Calculated properties

a Ga vacancy with added 3 H near the interface of pseudomorphic Al0.25Ga0.75N on GaN(0001) (4.2 Å into the Al0.25Ga0.75N from interface 1, the Ga face, (0001), of GaN against Al0.25Ga0.75N) was studied in r2SCAN (remark: one site in one model; the defect moves or rebonds away from this site; not checked against measurements), where its energy to remove 3 H atoms to the free-atom limit, Fermi level at the top of the GaN valence band equals 13.70 eV.